Simulation summary

Within RPBE, grain-boundary diffusion of Mg in the fcc Al Σ5 (001) twist boundary (remark: the same calculation in r2SCAN missed its lab check) is found to have a segregation energy from its most stable site in bulk Al (negative if bound) of -0.21 eV.